cubic spinel Ge$_{3}$N$_{4}$ (r2SCAN-optimized structure) was studied in LC-ωPBE, where its calculated least direct gap equals 8.60 eV.

Pb3BiV3O12 (space group Cc) (on the r2SCAN structure) was studied in DD-r2SCANH with spin-orbit coupling, where its calculated least direct gap equals 4.27 eV.